Compound; Symmetry; System; Theory; Remark; Result
clean W(110) surface; -; "C atom (in C2H5; bonded to 2 H and C, and to 3 W of the surface; one of 2 alike) of the adsorbed product of the step ZnEt* → Zn* + Et* (earlier: ZnEt2 dissociates at its bond to Et), coverage 0.88 × 10¹⁴ cm⁻²"; PBEsol ΔSCF on r²SCAN+rVV10 geometries; "its lab check passed, but had no case like this; the product may have lower forms"; core-level C 1s binding energy (from the Fermi level, calibrated to one measured line) 284.96 eV
α-cristobalite SiO2(101) with 4.9 single silanols per nm²; -; "band of the rock of CH3 bonded to C (mixed with the rock of CH2 bonded to C and O; the highest in wavenumber of 3 such; 3 modes per cell) at the reacting site after the step O-H* + Hf(OEt)4 → O-Hf(OEt)3* + EtOH, 1.6 nm² cell"; r²SCAN+rVV10; the product may have lower forms; share of the named motion in the band 38 %
gallium(III) arsenide; -; Ga_As center, total magnetic moment 3 μB for q = +1 and 2 μB for q = 0; DD-r²SCAN; "the spin is unsure; from an extrapolated curve; such barriers missed their lab check, and real ones can be far lower"; classical capture barrier from the configuration-coordinate curves (electron capture at charge +1) 0.71 eV
cubic diamond (carbon); -; B_C-H_i pair, total magnetic moment 0 μB for q = 0 and 1 μB for q = -1; HISS; "the pair isn't bound at some charges; one vibration describes it poorly; such barriers missed their lab check, and real ones can be far lower"; classical capture barrier from the configuration-coordinate curves (electron capture at charge 0) 2.00 eV
underdense amorphous InGaZnO4 of density 5.24 g/cm³; -; "O atom (neighbours Ga at 1.80 Å (which has 3 O), Ga at 1.91 Å (4 O), Zn at 1.96 Å (4 O); 4.36 Å from the defect) at an O vacancy holding one H (charge 0; as H on metal; the missing O was bonded to 2 In and 2 Zn; nearest metals In at 2.0 Å, Zn at 2.2 Å, Zn at 2.2 Å, In at 2.2 Å and Ga at 2.7 Å)"; r2SCAN; "a learned potential made the glass; it may ionize in a larger cell; this form is never the stable one in HSE06"; "net s spin on the atom (in its PAW sphere) 0.006 electrons; net p spin on the atom (in its PAW sphere) 0.070 electrons"
gaseous AsH2(CF3); -; name: (trifluoromethyl)arsine; binary-encounter-Bethe (BEB) theory on G0W0 levels//ωB97X-D3(BJ); not checked against measurements; "total electron-impact ionization cross section at 100 eV 9.14 Å²; total electron-impact ionization cross section at 200 eV 7.85 Å²; total electron-impact ionization cross section at 500 eV 4.94 Å²; total electron-impact ionization cross section at 1000 eV 3.09 Å²"
m-zirconium oxide; -; Cl_O-Ta_Zr pair, energetically preferred configuration in each charge state; HSE06; not checked against measurements; relaxation volume (charge 0) 3.5 Å³
holmium-doped tetragonal ZrO2 (space group P42/nmc) with Ho on 18.8% of its cation sites and compensating vacancies on 4.69% of its O sites; -; no applied stress, one SQS realization with cell contents Zr26Ho6O61; PBEsol; "not checked against measurements; the tetragonal cell is distorted, and is tetragonal only on average; nearer to cubic than to tetragonal; 4f levels left out"; calculated band gap (counting any defect levels) 3.8 eV
O_i close to the Si(001)–HfO2 boundary; -; 7.8 Å into the Si from interface 2, the lower (001) face of Si against HfO2, bonded to 2 Si at charge 0, Fermi level at the VBM of Si, against O2 molecules; HSE06; "one site in one model; not converged with the cell's size; not checked against measurements"; formation energy (charge 0) -2.77 eV
non-crystalline Ga-Zn oxide of metal composition Ga:Zn = 1:1; -; "O atom (bonded to 2 Ga and 1 Zn; 2.96 Å from the defect) at interstitial H (charge +1; as a hydroxyl; nearest metals Ga at 2.4 Å, Zn at 2.6 Å, Ga at 3.2 Å, Zn at 3.4 Å and Zn at 3.6 Å)"; HSE06 on r²SCAN geometries; "such values missed their lab check; a learned potential made the glass; includes a lasting rearrangement of the glass"; quadrupole coupling C_Q of ¹⁷O 5.41 MHz
tin-doped diamond (Fd-3m, 0.781% of C sites substituted, 1.4×10²¹ cm⁻³); -; periodic dopants in charge state q = 0, undoped lattice parameters from r2SCAN, w/o SOC; r2SCAN; not checked against measurements; "calculated band gap of the undoped host 4.330 eV; calculated gap between the doped cell's filled and empty bands (at the sampled k-points) 3.891 eV"
SiH2I2 adsorbate on RuSi(110) in the CsCl structure, terminated by both Ru and Si, carrying 7.2 preadsorbed Cl per nm²; -; in-plane cell area 0.97 nm²; RPBE//rev-vdW-DF2; "the same calculation in rev-vdW-DF2 missed its lab check on clean surfaces; the layer rearranges into a higher form than its reference, and a lower one may exist; an adsorbed state may be short-lived; it may split as it lands; it binds differently on the clean surface"; change in adsorption energy from the clean surface (positive if weaker) 1.46 eV
HNMe2 adsorbed on fluorinated anatase TiO2(001), with 4.7 terminal F per nm²; -; intact molecule, surface coverage 0.78 nm^-2; HSE06-D3//r²SCAN+rVV10; "not checked against measurements; the real surface's reconstruction is left out"; adsorption energy (negative if bound) -1.44 eV
O diffusion along the Σ11 (113)[1-10] symmetric tilt grain boundary in bcc Mo; -; -; RPBE; the same calculation in r2SCAN missed its lab check; "energy of the substitutional O above the most stable state of O there 0.59 eV; energy of the interstitial O above the most stable state of O there 0.00 eV"
amorphous In-Zn oxide (In:Zn = 5:1); -; "In atom (bonded to 6 O; 2.90 Å from the defect) at interstitial H (charge +1; as a hydroxyl; nearest metals In at 2.7 Å, Zn at 2.7 Å, In at 2.8 Å, In at 2.9 Å and In at 3.2 Å)"; r2SCAN; "not checked against measurements; a learned potential made the glass; includes a lasting rearrangement of the glass; without the cell's charged background, about 0.2 eV higher per unit of positive charge; with the core hole its sign may differ"; "initial-state In 1s binding-energy shift (relative to its element's mean in the defect-free film) 0.20 eV; initial-state In 1s binding-energy shift (relative to the same atom without the defect) 0.05 eV"
IrAl; Pm-3m; Ti randomly substituted for Al, c = 11.8/100 per lattice site, or 24% relative to Al sites only, static ions, directional average; r²SCAN + Kubo-Greenwood on PBEsol geometries; "spin-orbit coupling, which is left out, would probably raise it; a cell changed shape, which a film might not allow"; "residual resistivity 63.0 μΩ cm; residual resistivity per defect concentration 5.3 μΩ cm per % of sites"